DFT results

At the HSE06 level, the vacancy-indium pair (V_Ga–In_Ga) in GaN (gallium mononitride) (charge -1, spin 1, about Cs symmetry, nucleus: Ga with 4 N at 1.92 to 1.96 Å, 1.92 Å from the atom with the most spin, mean of 2 alike) shows a CQ(⁶⁹Ga) of 13.2 MHz, a quadrupolar asymmetry parameter ηQ of 0.25, a Voronoi spin population of the atom of -0.005 electrons, a site-projected net spin of s character (PAW sphere) of -0.006 electrons, a p-orbital spin population in the atom's PAW sphere of -0.011 electrons and an atomic d spin population ρd (PAW sphere) of 0.009 electrons.